{"formula": "Mg2Au2Ag3", "sg": "C2/m", "case": "(100) face, slab thickness = 13.2 Å", "xc": "DFT-PBEsol", "WF [eV]": 3.67}
{"formula": "CBiO3", "case": "neutral C monovacancy in a sheet, 40-site supercell, all Δμ = 0 relative to the elemental phases", "xc": "DFT-PBEsol", "formation energy [eV]": 8.55}
{"formula": "Zr4SnC2Se", "sg": "P-6m2", "xc": "PET-MAD-S 1.6 (machine-learned potential)", "ΔH_f [eV atom⁻¹]": -1.17}
{"formula": "RuIr5Ga4", "sg": "P4/mmm", "xc": "DFT-HSE06", "density of states N(E) averaged over approximately E_F ± 0.2 eV [states/eV per atom]": 0.344}
{"formula": "Ca2ScSbO6", "sg": "Fm-3m", "xc": "r²SCAN-L", "ΔH_f [eV atom⁻¹]": -2.76}
{"formula": "EuBrI", "sg": "Pnma", "case": "neutral I monovacancy, supercell of 24 atoms", "xc": "DFT-r2SCAN", "net spin magnetization integrated over the cell [Bohr magnetons]": 57, "largest on-site spin moment [Bohr magnetons]": 6.641}
{"formula": "La2PbI2", "sg": "R-3m", "xc": "rVV10", "Voigt–Reuss–Hill shear modulus [GPa]": 12.41, "VRH-averaged elastic modulus E [GPa]": 31.84, "stiffness matrix element C11 [GPa]": 49.80, "stiffness matrix element C12 [GPa]": 15.91, "stiffness matrix element C13 [GPa]": 15.49}
{"formula": "SrLaTeSe", "sg": "R3m", "case": "(11-20) face, slab thickness = 6.6 Å", "xc": "r²SCAN+rVV10", "density of states N(E) averaged over approximately E_F ± 0.2 eV [states/eV per atom]": 0.485}
{"formula": "TiVMoCo", "sg": "F-43m", "xc": "DFT-r2SCAN", "remark": "doubtful", "mean magnitude of the group velocity on the Fermi surface [10⁵ m/s]": 2.371}
{"formula": "RuIrO4", "sg": "I4_1md", "xc": "MS-PBEl", "atomic volume [Å³ per atom]": 10.7}
{"formula": "RbCa2Cl5", "sg": "Immm", "case": "(100) face, slab thickness = 8.4 Å", "xc": "DFT-PBEsol", "E_surf [J m-2]": 0.23}
{"formula": "La3Au2As4", "sg": "C2/m", "xc": "DFT-r2SCAN", "density of states N(E) averaged over approximately E_F ± 0.2 eV [states/eV per atom]": 0.283}
{"formula": "Ba4SbBr5", "sg": "C2/m", "case": "(010) face, slab thickness = 4.9 Å", "xc": "DFT-PBEsol", "E_vac − E_VBM [eV]": 3.82}
{"formula": "Mg2InBi", "sg": "Pmmn", "xc": "DFT-r2SCAN", "atomic volume [Å³ per atom]": 25.1}
{"formula": "HfVO4", "case": "(001)-oriented film, ~10 Å thick ({110} of the parent tetragonal lattice), outermost O replaced by Se", "xc": "DFT-PBEsol", "remark": "doubtful", "density of states N(E) averaged over approximately E_F ± 0.2 eV [states/eV per atom]": 0.442, "DOS spin polarization near E_F [%]": 93.33}
{"formula": "Nb2WMo8", "sg": "C2/m", "xc": "r²SCAN+rVV10", "density of states N(E) averaged over approximately E_F ± 0.4 eV [states/eV per atom]": 0.493}
{"formula": "ScZrSi", "sg": "P4/nmm", "case": "neutral Sc monovacancy, 24-site supercell, all Δμ = 0 relative to the elemental phases", "xc": "DFT-PBEsol", "formation energy [eV]": 3.80}
{"formula": "La2RuCo3", "sg": "P63/mmc", "case": "(10-10) surface, 8.9 Å film", "xc": "DFT-r2SCAN", "remark": "doubtful", "WF [eV]": 2.23}
{"formula": "WTaAs3", "sg": "C2/m", "case": "(100) face, slab thickness = 11.0 Å", "xc": "DFT-HSE06", "density of states N(E) averaged over approximately E_F ± 0.2 eV [states/eV per atom]": 0.404}
{"formula": "CuPN2", "sg": "I-42d", "case": "substitutional Bi on the P site, 1-in-8 replacement", "xc": "r²SCAN+rVV10", "remark": "doubtful", "theoretical widest band gap in the vicinity of the Fermi level [eV]": 1.521}
{"formula": "BaAu2Sn", "sg": "R-3m", "case": "(11-20) face, slab thickness = 11.9 Å", "xc": "rMS-RPBEl", "remark": "doubtful: it includes the strain energy of another functional's geometry", "E_surf [J m-2]": 0.50}
{"formula": "InCrS3", "sg": "Cmc21", "case": "sheet, 1 layer", "xc": "HSE12s", "largest on-site spin moment [Bohr magnetons]": 3.058}
{"formula": "Ag2SnTiS4", "sg": "Pmn2_1", "xc": "DFT-r2SCAN", "remark": "doubtful", "CBM effective mass [m0]": 1.20}
{"formula": "Cu2NiO3", "sg": "Pmmn", "case": "(100) face, slab thickness = 3.9 Å", "xc": "DFT-r2SCAN", "remark": "not the ground state", "E_surf [J m-2]": 0.95}
{"formula": "ZrTiMoIr", "sg": "F-43m", "case": "substitutional Hf on the Ti site, 1-in-8 replacement", "xc": "DFT-HSE06", "substitution energy [eV]": 0.10}
{"formula": "La2TeH4", "sg": "R-3m", "case": "substitutional P on the Te site, 25% P-doped", "xc": "ωB97X", "remark": "doubtful: the cells may be in different spin or electronic states, so their differences needn't come from the stated change", "theoretical widest band gap in the vicinity of the Fermi level [eV]": 2.468, "theoretical electronic gap between occupied and empty levels [eV]": 0.000}
{"formula": "Mg8Bi", "sg": "I4/mmm", "case": "(001) face, slab thickness = 8.9 Å", "xc": "optB86b-vdW", "WF [eV]": 3.90}
{"formula": "Nb4W3", "sg": "R-3m", "xc": "r²SCAN+SOC", "atomic volume [Å³ per atom]": 16.9}
{"formula": "Nb5W3", "sg": "P4/mmm", "case": "(110) face, slab thickness = 4.5 Å", "xc": "DFT-PBEsol", "density of states N(E) averaged over approximately E_F ± 0.2 eV [states/eV per atom]": 1.372}
{"formula": "TaMoFe4", "case": "(10-10)-oriented film, about 8 Å thick, with cobalt in place of the outermost iron", "xc": "DFT-PBEsol", "density of states N(E) averaged over approximately E_F ± 0.2 eV [states/eV per atom]": 1.424, "DOS spin polarization near E_F [%]": -10.87, "largest on-site spin moment [Bohr magnetons]": 1.637}
{"formula": "Pb2CdSnTe4", "sg": "P4mm", "case": "(110) face, slab thickness = 12.6 Å", "xc": "DFT-r2SCAN", "theoretical electronic band gap [eV]": 0.15}
{"formula": "Ca2AgBiSe4", "sg": "P2/m", "case": "neutral Bi monovacancy, 32-site supercell, all Δμ = 0 relative to the elemental phases", "xc": "DFT-r2SCAN", "formation energy [eV]": 3.10}